C$_{2}$H$_{2}$(ads) on Si-terminated TiSi$_{2}$(111), C54 phase was studied in optB88-vdW//rev-vdW-DF2 (remark: the same calculation in rev-vdW-DF2 missed its lab check), where its ΔE$_{ads}$ (negative for stable adsorption) equals -2.43 eV and its formation energy w.r.t. CH$_{4}$(g) + H$_{2}$(g) equals 2.00 eV.

The fluorine–carbon complex (F$_\text{i}$–C$_\text{O}$) in alpha-quartz silicon dioxide (charge 0, spin 1/2, about C1 symmetry, nucleus: O with 2 Si at 1.61 to 1.62 Å, 3.47 Å from the atom with the most spin) was studied in HSE06, where its principal component of A(¹⁷O) with the smallest absolute value equals -1.41 MHz, its ¹⁷O HFC principal value A$_{ii}$ (second largest in magnitude) equals -1.45 MHz, its ¹⁷O HFC principal value A$_{ii}$ (greatest in magnitude) equals -3.12 MHz and its A$_{iso}$^core(¹⁷O) equals 0.25 MHz.

The reaction Si2H6(g) → Si2H5* + H* (dissociative adsorption) at two bonded surface atoms (bare Ge and bare Ge) on otherwise H-passivated Ge(110) surface (1.36 nm² cell) was studied in HSE06-D3(BJ)//r2SCAN+rVV10 with a CCSD(T) cluster correction (remark: r2SCAN+rVV10 missed its lab check on barriers), where its E$_{a}$ from the adsorbed state equals 0.83 eV, its relative energy of the transition state (zero = separated reactants) equals 0.31 eV, its barrier for the reverse reaction equals 2.14 eV and its overall energy barrier (largest rise from any state to a later one) equals 0.83 eV.

Within ωB97M-V/SMD//B3LYP-D4 with no outer waters, aqueous-phase [Zn(SO$_{4}$)(OH)(H$_{2}$O)$_{4}$]− (octahedral, singlet, ligand bound by 1 sulfuryl O; ligand, in any protonation state: sulfate) is found to have an IAO charge on Zn of 1.55 e, a partial charge of the coordinated SO$_{4}$ group in the intrinsic atomic orbital basis of -1.73 e, a sum of IAO atomic charges over the OH ligand of -0.85 e, a mean net charge per inner-sphere water molecule in the intrinsic atomic orbital basis of 0.01 e and an intrinsic atomic orbital (IAO) charge of the most positive hydrogen of 0.427 e.

A Ga atom (bonded to 4 O at 1.84 to 1.86 Å) in amorphous In-Ga-Zn-O (In:Ga:Zn = 2:3:1) (defect-free, quenched sample 1) was studied in r2SCAN (remark: such values missed their lab check; a learned potential made the glass), where its ⁷¹Ga quadrupole coupling C_Q (eQV_zz/h) equals -7.5 MHz and its electric field gradient asymmetry parameter equals 0.31.

Within DD-PBE0, one added water molecule (whole or as two hydroxyls) in amorphous In-Ga-Zn oxide (In:Ga:Zn = 3:2:1) (at a site beside a void where it rests at charge 0 as two hydroxyls, with O bonded to Zn at 2.08 Å, In at 2.13 Å, In at 2.25 Å, and O bonded to In at 2.13 Å, In at 2.46 Å, Fermi level at the conduction band minimum, against water vapour) (remark: a learned potential made the glass; not checked against measurements, and a related check on crystals missed; without dispersion; one site in one model) is found to have a formation energy in charge state 0 of -0.29 eV.

Within RPBE//rev-vdW-DF2, the reaction Pt(CH3C(O)CHC(CH2)O)* → Pt* + CH3C(O)CHC(CH2)O* on Pt(111) (remark: this method puts whole depositions too far uphill) is found to have a reaction energy for separately adsorbed reactants and products of 0.55 eV.

Within r2SCAN+rVV10 with spin–orbit coupling, a vacancy on an inner site of S in free-standing monolayer TiS3 (remark: such values missed their lab check) is found to have an E(2+/+) - E$_{VBM}$ of -0.47 eV, an E$_{CBM}$ - E(2+/+) of 0.99 eV and an absolute (+2/+1) transition level (vacuum level = 0) of -6.06 eV.

a 6-atom Au cluster on bare TaC(100) (lowest flat-lying form) was studied in r2SCAN+rVV10, where its shortest Au-Au distance in the cluster equals 2.68 Å, its shortest distance to a surface C atom equals 2.45 Å, its sum of the Bader charges of the cluster atoms equals -1.73 e, its sum of the Hirshfeld spin moments of the cluster atoms equals 0.0 μ_B and its metal–support adhesion energy of the whole cluster, with the free cluster held in its adsorbed shape (positive if bound) equals 8.91 eV.

Within HSE06, monoclinic (P21/c) HfO2 with Sc on 9.38% of the cation sites and P on 9.38% of the cation sites (stress-free, one quasi-random Hf26Sc3P3O64 cell) (remark: not checked against measurements) is found to have a theoretical E$_{gap}$ (counting any defect levels) of 5.70 eV.

Within HSE06, carbon in an interstitial position in sapphire (aluminium oxide) (charge +3, spin 1/2, about C1 symmetry, nucleus: Al with 6 O at 1.83 to 2.05 Å, 2.36 Å from the atom with the most spin) (remark: a lower, rearranged state exists; the isotropic part lacks core polarization) is found to have an isotropic component of the aluminum-27 hyperfine interaction of -11.5 MHz and a ²⁷Al dipolar hyperfine coupling b (A$_{∥}$ = a$_{iso}$ + 2b) of 0.99 MHz.

Within rev-vdW-DF2, an ordered monolayer of the thiol C12H26S (R-SH → RS* + ½ H2, R = dodecyl) on (110) face of bare molybdenum (3.58 molecules per nm², 1 per cell) is found to have a no. of gauche bonds in tails of 0 per cell, a mean molecule–substrate bond count of 3 per molecule and an average S(molecule)–Mo(surface) bond distance of 2.47 Å.

Within r2SCAN, a Zn atom (neighbours O at 1.93, 1.94, 1.98 and 2.02 Å; nearest metal In at 2.93 Å; 3.76 Å from the defect) at an O vacancy (charge +2; the missing O was bonded to 2 In and 2 Zn; nearest metals Zn at 1.6 Å, Zn at 1.9 Å, In at 2.5 Å, In at 2.6 Å and Ga at 3.0 Å) in amorphous InGaZnO$_{4}$ cooled from the melt at 270 K/ps (remark: not checked against measurements; a learned potential made the glass; includes a lasting rearrangement of the glass; without the cell's charged background, about 0.2 eV higher per unit of positive charge; with the core hole its sign may differ) is found to have a Zn 1s XPS binding energy shift (initial-state approximation) referenced to the mean of all Zn sites in the defect-free film of -0.36 eV and an initial-state zinc 1s core-electron binding energy minus that of the same atom without the defect of -0.45 eV.

Within HSE06, a trivalent silicon defect (neighbors: 2 Ge + 1 Si) near the interface of Si-lattice-matched strained Si$_{0.75}$Ge$_{0.25}$(001) with a HfO$_{2}$-on-SiO$_{2}$ dielectric (0.6 Å into the Si0.75Ge0.25 from interface 4, the lower (001) face of Si0.75Ge0.25 against SiO2, total charge 0, reaction: Si• + HCl → Si-Cl + H) (remark: one path at one site in one model; a route with other bond changes is lower; the released atom ends up bonded, not free; not checked against measurements) is found to have a forward activation energy of 0.52 eV and a reverse energy barrier of 0.86 eV.

Within r2SCAN+rVV10, a free-standing (111) film of 5 cation layers cut from polar orthorhombic (Pca21) Hf0.5Zr0.5O2 (polar axis c, Hf and Zr in alternate planes, with 4 H2O taken up on each face per 45 Å² cell) (remark: not checked against measurements) is found to have a film-center polar displacement along the bulk polar direction divided by the bulk polar displacement of 74 %, a magnitude of the cation off-centring relative to the anions, parallel to the surface, at the centre of the film of 0.218 Å and an out-of-plane cation displacement relative to the anions at the slab centre (towards the positive face) of 0.061 Å.

a t-HfO$_{2}$ (101) slab in vacuum (P42/nmc, 5 cation layers) (indexed on a 3.6 × 3.6 × 5.2 Å cell, with 4 HF taken up on each face per 45 Å² cell) was studied in LDA on r2SCAN+rVV10 geometries (remark: not checked against measurements; it may have no barrier to the lower form; only metastable), where its surface energy (mean of both faces, relative to the crystal and free HF at 0 K) equals -1.15 J/m^2, its formation energy relative to monoclinic P21/c bulk and gas-phase HF at 0 K equals -206.3 meV per cation and its adsorption energy per HF relative to the bare film (negative if favorable) equals -1.833 eV.

W at the Mo(110)/α-quartz SiO$_{2}$(0001) coincidence interface with O-terminated SiO$_{2}$ (substituting on the most open Mo site, one solute atom per 1.19 nm², matched at 17:6 surface cells, rotated by 4.7°, SiO2 strained by -0.9% and -4.3%) was studied in r2SCAN (remark: not checked against measurements; an idealized interface, with no sites tried inside the SiO2; the partner has distorted), where its energy of the segregated solute minus that of the solute on a substitutional site in bulk Mo equals 0.05 eV.

Tetrakis(dimethylamido)hafnium adsorbed on a full inhibitor layer of acetylacetone (enol) (bound by Hacac + NH2* → C5H7O2* + NH3; 3.4 per nm²), less one molecule per cell, on a-Si$_{3}$N$_{4}$ with 4.3 NH$_{2}$/nm² and 4.3 NH/nm² (1.16 nm² cell) was studied in transition-state theory on r2SCAN+rVV10 (remark: not checked against measurements; one patch of a glass that a learned potential made; the slab has a lower form; with estimated vibrations), where its log10 of the first-order rate constant for molecular desorption in s⁻¹ at 150 °C equals 11.4.

The reaction Hf(NMe2)4 → Hf(NMe2)3* + NMe2* (Hf(NMe2)4 = tetrakis(dimethylamido)hafnium) at a full inhibitor layer of iodoethane (bound by EtI → C2H5* + I*; 2.7 per nm²) on bare copper(111) (1.48 nm² cell) was studied in optB88-vdW//r2SCAN+rVV10 (remark: not checked against measurements; an unconfirmed saddle; the inhibitors move aside, over an unknown barrier), where its ΔE$_{TS}$ (vs. separated reactants) equals 0.77 eV and its activation barrier relative to the adsorbed state equals 1.66 eV.

the gas-phase dissociative ionization e⁻ + WOCl4(SMe2) → WOCl4 + Me2S⁺ + 2 e⁻ was studied in PBE0-D3(BJ)//ωB97X-D3(BJ) (remark: not checked against measurements), where its 0 K thermochemical limit for the reaction equals 9.19 eV.

Within HSE06 on r2SCAN geometries, an H atom (neighbours Ga at 1.59 Å (which has 3 O), Zn at 1.82 Å (3 O); nearest O at 2.62 and 2.88 Å) at an O vacancy holding two H (charge +1; as two H on metals; the missing O was bonded to 2 Ga and 1 Zn; nearest metals Ga at 1.7 Å, Zn at 1.8 Å, Ga at 2.9 Å, Zn at 3.5 Å and Zn at 3.5 Å) in a-GaZnO (Ga:Zn = 1:5) (remark: a learned potential made the glass; this form is never the stable one in HSE06) is found to have a s-orbital spin population in the atom's PAW sphere of 0.013 electrons.

Within ωB97M-V/SMD//B3LYP-D4, the cleavage of the Sn–O bond by H$_{2}$O$_{2}$ (O–O bond retained) in water for the Sn(OH)$_{3}$-OSn(OH)$_{3}$ cluster model of SnO$_{2}$ (3 further explicit waters, etchant at 1 mol/L, a path on which the metal first binds the new group) (remark: this method missed its lab check; includes the metal's uptake of water; the metal may hold too few waters; forms with a further bridge, which can be much lower, were left out) is found to have a ΔE$_{elec}$ of the reactant complex vs. separated reactants of -156.1 kJ/mol, an electronic energy of the Sn–O bond-forming first transition state with respect to the separated reactants of -112.2 kJ/mol, an electronic energy of the first intermediate (bond intact, new non-water ligand on the metal) relative to the separated reactants of -149.9 kJ/mol, an electronic energy of TS2 (H transfer) relative to the separated reactants of -122.5 kJ/mol, an electronic energy of the second intermediate (bond intact, new non-water ligand on the metal) relative to separated reactants of -148.2 kJ/mol and an electronic energy of TS3 (Sn-O bond cleavage) relative to the separated reactants of -104.0 kJ/mol.

N on Ge's site in GeSi3 (space group P-4m2) (an ordered alloy) was studied in G0W0@r2SCAN + r2SCAN relaxation energies (remark: a charge may not be stable; not converged with the cell's size; not checked against measurements), where its E(0/−) - E$_{VBM}$ equals 0.86 eV.

the gas-phase dissociative electron attachment e⁻ + SeCl(NHMe) → SeCl⁻ + NHMe was studied in PBE0-D3(BJ)//ωB97X-D3(BJ) (remark: not checked against measurements), where its 0 K thermochemical limit for the reaction equals 0.11 eV.

Carbon on the gallium site in gallium(III) phosphide (charge +1, no free-carrier scattering) was studied in HSE06 (partly with r2SCAN force constants) + T-matrix and Boltzmann transport (remark: the same calculation in r2SCAN missed its lab check on dopants that give free carriers; the defect's scattering is probably a little low), where its critical defect density n$_{c}$ for a 10% loss of lattice thermal conductivity (LTC) at 300 K equals 9.3e+18 cm⁻³ and its critical defect density n$_{c}$ for a 50% loss of lattice thermal conductivity (LTC) at 300 K equals 1.2e+20 cm⁻³.

The reaction O-H* + PH3 → O-PH2* + H2 on amorphous Si$_{2}$N$_{2}$O with surface coverages of 1.7 nm⁻² for NH$_{2}$, 3.4 nm⁻² for OH and 3.4 nm⁻² for NH (1.18 nm² cell) was studied in optB88-vdW//r2SCAN+rVV10 (remark: not checked against measurements; its edge-sharing tetrahedra may be unusually reactive; one patch of a glass that a learned potential made; the slab has a lower form), where its reaction energy between isolated reactants and isolated products equals 0.02 eV.

α-MgPd$_{3}$ (r2SCAN structure) was studied in LAK + Boltzmann transport with a constant relaxation time (remark: the same calculation in r2SCAN missed its lab check on Hall coefficients for a constant mean free path; the mean Hall coefficient's sign depends on the scattering that is assumed), where its 295 K ordinary Hall coeff. (low field, B along a, − for electrons, + for holes) equals -3.10 ×10⁻¹⁰ m³/C, its initial slope dρ_H/dB of the ordinary Hall resistivity at 295 K for B ∥ c (negative if electron-like) equals -3.28 ×10⁻¹⁰ m³/C and its direction-averaged initial slope dρ_H/dB of the ordinary Hall resistivity at 295 K (negative if electron-like) equals -3.16 ×10⁻¹⁰ m³/C.

Within scalar-relativistic r2SCAN, a pair of neutral He and Al atoms in vacuum (lowest electronic state found) is found to have a HOMO energy at 0.25 Å of -6.04 eV, a HOMO energy at 0.3 Å of -5.99 eV, a HOMO energy at 0.35 Å of -5.86 eV, a HOMO energy at 0.4 Å of -5.59 eV, a HOMO energy at 0.45 Å of -4.82 eV and a HOMO energy at 0.5 Å of -4.49 eV.

gaseous SnFI2 (name: fluorodiiodotin) was studied in ωB97X-D3(BJ), where its zero-point vibrational energy (ZPVE) equals 0.083 eV.

Within HSE06, substitutional Sn on the W site next to S vacancy in freestanding 2H-WS$_{2}$ monolayer (remark: not checked against measurements) is found to have a formation energy when neutral (from α-Sn, bcc W and α-S) of 7.53 eV.

Within CCSD(T)//ωB97X-D3(BJ), the gas-phase abstraction reaction of O atoms with AlH(CH$_{3}$)$_{2}$ to give Al(CH$_{3}$)$_{2}$ and OH is found to have a 298 K reaction enthalpy of -67.2 kJ/mol.

Within r2SCAN, the gallium–indium complex (Ga$_\text{i}$–In$_\text{Ga}$) in β-gallia (space group C2/m, No. 12) (charge +1, on the Ga site with 6 O at 1.94 to 2.07 Å) is found to have a q$_{Bader}$(Ga) for one atom 4.0 Å from the defect center of 1.89 e, a q$_{Bader}$(O) for one atom 4.1 Å from the defect center of -1.29 e, a q$_{Bader}$(O) for one atom 4.2 Å from the defect center of -1.30 e and a q$_{Bader}$(Ga) for one atom 4.9 Å from the defect center of 1.99 e.